Computed values

Formula & System & Theory & Remark & Initial-state O 1s core-electron binding energy shift (ΔCEBE) induced by the defect on one atom lying 1.9 Å from its centre, the lower in value of 2 classes at that radius [eV] & Defect-induced chemical shift of the oxygen 1s binding energy (initial state, one atom, higher-valued of 2 environments at 1.9 Å from the defect centre) [eV] & Initial-state O 1s BE with the defect minus that without it, for one atom 2.0 Å from the defect center [eV] & Initial-state O 1s BE with the defect minus that without it, for one atom 2.7 Å from the defect center [eV] & Initial-state O 1s BE with the defect minus that without it, for one atom 2.9 Å from the defect center [eV] & Initial-state Si 2p BE with the defect minus that without it, for one atom 3.0 Å from the defect center [eV] \\
\hline
SiO2 on the basal planes of 4H-SiC & Si dangling bond (backed by three O) with Sb in place of the Si (charge 0; 4.8 Å into the amorphous SiO2 from the interface at the Si face (0001) of 4H-SiC; nearest its centre are Sb at 0.0 Å, O at 1.9 Å and O at 1.9 Å) in a stack & PBEsol on HSE06 geometries & atoms' shifts narrowly missed their lab check; one small model of the interface & -0.30 & -0.20 & -0.36 & 0.15 & 0.25 & -0.17 \\